{"formula": "HfSiO4", "sg": "Cmmm", "case": "Sc substituting for Hf, 1 in 4", "measured": "undoped HfSiO4 (amorphous): band gap = 6.0 eV", "xc": "r²SCAN", "computed largest eigenvalue gap in the neighborhood of the Fermi level [eV]": 2.695, "computed gap between the highest occupied and lowest unoccupied levels [eV]": 0.000}
{"formula": "Hg3SSeTe", "sg": "P3m1", "case": "(11-20) surface, 4.5 Å film", "xc": "PBE", "γ_surf [J m⁻²]": 0.06}
{"formula": "Ti3VO8", "sg": "Cmmm", "xc": "vdW-DF-cx", "remark": "doubtful", "density of states within about 0.4 eV of the Fermi energy [states/eV per atom]": 0.286, "spin polarization near EF [%]": 85.43}
{"formula": "orthorhombic Sn3Se2Te", "sg": "Immm", "case": "(100) surface plane, t_film = 6.5 Å", "xc": "LDA", "electron work function [eV]": 4.59}